Within HSE06, KNaCu2S2 (Imm2) is found to have a mean distance from Na to its 12 nearest neighbours of 3.184 Å.